{"formula": "Ti₈CoIr intermetallic", "sg": "P4/m", "case": "m/n superlattice, m = 1, n = 1", "xc": "MACE-MPA-0 (machine-learned potential)", "bulk modulus B_0 [GPa]": 143}
{"formula": "FePd₂Cu intermetallic", "sg": "P4/mmm", "xc": "EAM (force field)", "bulk modulus B_0 [GPa]": 165}
{"formula": "Ta3W3Au2", "sg": "R32", "case": "1 + 1 superlattice", "xc": "PET-OMAD-S (machine-learned potential)", "bulk modulus B_0 [GPa]": 231}
{"formula": "ZnHg₃Se₂Te₂", "sg": "P3m1", "xc": "WC", "bulk modulus B_0 [GPa]": 48}
{"formula": "Ba2Ca2Mg3Cd", "sg": "Fmmm", "case": "1 + 1 superlattice", "xc": "PET-OMat-S (machine-learned potential)", "bulk modulus B_0 [GPa]": 20}
{"formula": "strontium magnesium selenide Sr₃MgSe₄", "sg": "P4/mmm", "xc": "DFT-PBEsol", "bulk modulus B_0 [GPa]": 48}
{"formula": "YLuCr2O8", "sg": "Pmma", "case": "2 + 2 superlattice", "xc": "SevenNet-l3i5 (machine-learned potential)", "bulk modulus B_0 [GPa]": 131}
{"formula": "TiCo₂Rh intermetallic", "sg": "P4/mmm", "xc": "DFT-r2SCAN", "bulk modulus B_0 [GPa]": 241}
{"formula": "clausthalite (lead(II) selenide)", "xc": "DFT-PBEsol", "bulk modulus B_0 [GPa]": 54, "lab value": "bulk modulus = 47.7 GPa (cubic, from elastic constants)"}
{"formula": "barium lithium copper arsenide Ba₂LiCuAs₂", "sg": "C2/m", "case": "m/n superlattice, m = 1, n = 1", "xc": "PET-MAD-S 1.6 (machine-learned potential)", "bulk modulus B_0 [GPa]": 35}
{"formula": "Mn2Co2SiGe", "sg": "P-3m1", "case": "2 + 2 superlattice", "xc": "DFT-PBEsol", "bulk modulus B_0 [GPa]": 201}
{"formula": "barium strontium copper oxide BaSrCuO₃", "sg": "Pmmn", "case": "m/n superlattice, m = 2, n = 2", "xc": "MACE-MPA-0 (machine-learned potential)", "bulk modulus B_0 [GPa]": 89}
{"formula": "In2Ga2PN2Sb", "sg": "C2", "case": "1 + 1 superlattice", "xc": "MACE-MPA-0 (machine-learned potential)", "bulk modulus B_0 [GPa]": 73}
{"formula": "NaPoSeS", "sg": "I4̄m2", "case": "m/n superlattice, m = 1, n = 1", "xc": "PET-MAD-S 1.6 (machine-learned potential)", "bulk modulus B_0 [GPa]": 45}
{"formula": "MnPd₂Pt₂Ni₃ intermetallic", "sg": "P4/nmm", "case": "m/n superlattice, m = 2, n = 2", "xc": "PET-OMat-S (machine-learned potential)", "bulk modulus B_0 [GPa]": 156}
{"formula": "L10 titanium aluminide", "xc": "DFT-HSE06", "bulk modulus B_0 [GPa]": 122, "lab value": "TiAl (γ, P4/mmm): bulk modulus = 111 GPa"}